Computed values

SiI2 adsorbed on Si-terminated PtSi(011) (axes b < a < c) was studied in detailed balance with unit sticking on optB88-vdW//rev-vdW-DF2 (remark: the same calculation in rev-vdW-DF2 missed its lab check on binding energies), where its lg(k_des/s⁻¹) at T = 200 °C equals -6.4, its lg(k_des/s⁻¹) at T = 300 °C equals -2.3 and its lg(k_des/s⁻¹) at T = 400 °C equals 0.5.
PF3* on Si-terminated Mo3Si(110) was studied in detailed balance with unit sticking on r2SCAN+rVV10//rev-vdW-DF2 (remark: the same calculation in rev-vdW-DF2 missed its lab check on binding energies), where its lg(k_des/s⁻¹) at T = 200 °C equals -0.4, its lg(k_des/s⁻¹) at T = 300 °C equals 2.5 and its lg(k_des/s⁻¹) at T = 400 °C equals 4.5.